First-principles data

Formula & Symmetry & System & Functional & Result \\
\hline
Ag2Cu2Al & No. 71 & biaxially strained by +2.4% in the (100) plane, cell otherwise fixed & r2SCAN meta-GGA & DOS within ~0.2 eV of EF 0.266 states/eV per atom; average in-plane stress (tensile positive) 5.580 GPa \\
MoIrSi & F-43m & - & GGA-PBEsol & DOS within ~0.2 eV of EF 0.720 states/eV per atom; mean magnitude of the group velocity on the Fermi surface 3.893 10⁵ m/s; Hill-averaged shear modulus GH 70.38 GPa; VRH Young's modulus 192.1 GPa; stiffness matrix element C11 306.9 GPa; stiffness matrix element C12 202.2 GPa \\